DFT results

- SiO₂ (amorphous, surface OH: 4.1 nm⁻²), band of the Si-O stretch of OH bonded to Si (mixed with the bend of OH bonded to Si; motion of the slab's own bonds; the higher in wavenumber of 2 such; one mode per cell) at the reacting site before the step O-H* + O-SiH3* → (O)2SiH2* + H2 (earlier: SiH3(NiPr2) binds at O-H and loses NiPr2 as HNiPr2), 1.5 nm² cell: r²SCAN+rVV10 (remark: such values missed their lab check in r2SCAN+rVV10; one small patch, and a learned potential made the glass) wave number (harmonic) 1052 cm-1, harmonic vibrational frequency upon H-to-D isotopic substitution 1018 cm-1